Calculated properties

- Ac2CoRhO6 [P21/c]: r2SCAN+U EFG Vzz (Ac) 18.3 ×10²¹ V/m², Ac quadrupolar asymmetry parameter ηQ 0.99
- Y3ScRh [C2/m]: r2SCAN meta-GGA EFG Vzz (Sc) 2.32 ×10²¹ V/m², Sc quadrupolar asymmetry parameter ηQ 0.68, Sc quadrupolar coupling constant CQ (absolute value) 12.4 MHz, highest ν_NQR(Sc) 2.52 MHz, EFG Vzz (Rh) -25.4 ×10²¹ V/m², Rh quadrupolar asymmetry parameter ηQ 0.12